First-principles data

Within DD-PBE0 on HSE06 geometries, a defect pair of an Y dopant on a Zr site and a Si dopant on a Zr site in baddeleyite (ZrO2) (charge 0, spin 1/2, about C1 symmetry, nucleus: Zr with 7 O at 2.05 to 2.22 Å, 2.19 Å from the atom with the most spin) (remark: a lower, rearranged state exists) is found to have a spin density integrated over the atom's Voronoi cell of -0.015 electrons.

A defect pair of interstitial F and a Nb dopant on a Hf site in monoclinic HfO2 (charge -2, spin 1, about C1 symmetry, nucleus: Hf with 7 O at 2.00 to 2.32 Å, 3.8 Å from the atom with the most spin) was studied in r2SCAN on HSE06 geometries, where its spin density integrated over the atom's Voronoi cell equals 0.018 electrons.

Within HSE06, W on Hf's site next to a vacancy of Zr in HfZrO4 (Pc) (polar orthorhombic phase, Hf and Zr in alternate (001) planes, charge -1, spin 1/2, about C1 symmetry, nucleus: W with 7 O at 1.82 to 2.38 Å, part of the defect, 4.86 Å from the atom with the most spin) (remark: this charge is never the stable one) is found to have a spin density integrated over the atom's Voronoi cell of 0.000 electrons.

Cr on Ti's site in rutile TiO2 (P42/mnm) (charge -1, spin 3/2, about D2h symmetry, nucleus: Ti with 6 O at 1.93 to 2.02 Å, 3.54 Å from the atom with the most spin, mean of 4 alike) was studied in DD-PBE0 on HSE06 geometries, where its spin density integrated over the atom's Voronoi cell equals 0.012 electrons.

A defect pair of an Y dopant on an Al site and a Hf dopant on an Al site in wurtzite AlN (P6_3mc) (charge -1, spin 1, about Cs symmetry, nucleus: Al with 4 N at 1.82 to 1.90 Å, 5.47 Å from the atom with the most spin, mean of 2 alike) was studied in HSE06, where its spin density integrated over the atom's Voronoi cell equals 0.008 electrons, its s-orbital spin population in the atom's PAW sphere equals 0.003 electrons, its p contribution to the site's PAW-sphere spin magnetisation equals 0.003 electrons and its d contribution to the site's PAW-sphere spin magnetisation equals 0.001 electrons.

A defect pair of substitutional S and substitutional Pt in diamond cubic Si (charge -1, spin 1/2, about Cs symmetry, nucleus: Si with 1 S at 2.20 Å and 3 Si at 2.32 to 2.39 Å, 3.73 Å from the atom with the most spin, mean of 2 alike) was studied in HSE06 (remark: this charge is never the stable one), where its spin density integrated over the atom's Voronoi cell equals 0.011 electrons, its s-orbital spin population in the atom's PAW sphere equals 0.001 electrons, its p contribution to the site's PAW-sphere spin magnetisation equals 0.003 electrons and its d contribution to the site's PAW-sphere spin magnetisation equals 0.001 electrons.

A defect pair of a B dopant on a Si site and an Al dopant on a Si site in 4H-SiC (4H polytype, charge -1, spin 1/2, on the hexagonal site of Si and the quasi-cubic site of Si, about Cs symmetry, nucleus: Si with 4 C at 1.85 to 1.90 Å, 1.86 Å from the atom with the most spin, mean of 2 alike) was studied in PBEsol on HSE06 geometries, where its spin density integrated over the atom's Voronoi cell equals 0.010 electrons.

Within PBEsol on HSE06 geometries, a vanadium dopant on a Si site in β-Si3N4 (charge -1, spin 1, about Cs symmetry, nucleus: Si with 4 N at 1.68 to 1.74 Å, 3.07 Å from the atom with the most spin) is found to have a spin density integrated over the atom's Voronoi cell of 0.008 electrons.